Q: What does r²SCAN+rVV10 give for the reaction B-O + H2S → B-SH + H-O of one molecule with one B-O bond in BPSG (Si28B6P4O75 model, Si:B:P = 14:3:2) (activated complex at one representative 1.38 Å bond, target B linked to 3 O, leaving-group O linked to 1 B and 1 P at 142° to that bond) (remark: the glass is a bond-switching model)?
A: The Bader atomic charge Q of the attacked boron centre is 2.28 e, the Bader charge on the leaving O atom is -1.47 e, the Bader charge of the molecule-derived S is -0.42 e and the AIM charge on the hydrogen atom being transferred is 0.50 e.